Calculated properties

Task: estimate the HSE06 on r2SCAN geometries result for an In atom (neighbours O at 2.10, 2.14, 2.15, 2.20, 2.24 and 2.42 Å; nearest metal In at 3.15 Å; 2.69 Å from the defect) at interstitial H (charge +1; as a hydroxyl; nearest metals In at 2.6 Å, In at 2.7 Å, Zn at 3.0 Å, Zn at 3.6 Å and Zn at 3.8 Å) in reduced-density amorphous InGaZnO4 (ρ = 4.75 g cm⁻³) (remark: such values missed their lab check, which had only other elements; a learned potential made the glass).
Answer: quadrupole coupling C_Q of ¹¹⁵In 251 MHz and field-gradient asymmetry η 0.33